DFT results

an O vacancy close to the o-HfO2(100)/a-Al2O3 heterointerface (interface 2, 4.6 Å deep in orthorhombic HfO2, Hf coordination 3) was studied in HSE06 (remark: one site in one model; this method missed its lab check), where its vertical level above valence band of orthorhombic HfO2 (charge +2 to +1) equals 4.82 eV, its relaxation energy after the vertical transition (charge +2 to +1) equals 1.21 eV, its vertical level above valence band of orthorhombic HfO2 (charge +1 to +2) equals 2.38 eV, its relaxation energy after the vertical transition (charge +1 to +2) equals 1.24 eV and its mass-weighted displacement ΔQ between the charge states (+2/+1) equals 4.5 amu^½ Å.
interstitial H near the interface of orthorhombic HfO2(100) on amorphous SiO2 (1.8 Å into the amorphous SiO2 from interface 1, bonded to 1 O at charge +1, bonded to 1 Si at charge -1) was studied in HSE06 (remark: one site in one model; a metastable level; the H stays a proton, with its electrons on the stack's own atoms; this method missed its lab check; includes rebonding), where its vertical level above valence band of orthorhombic HfO2 (charge 0 to +1) equals 3.09 eV, its relaxation energy after the vertical transition (charge 0 to +1) equals 2.03 eV and its mass-weighted displacement ΔQ between the charge states (+1/0) equals 7.7 amu^½ Å.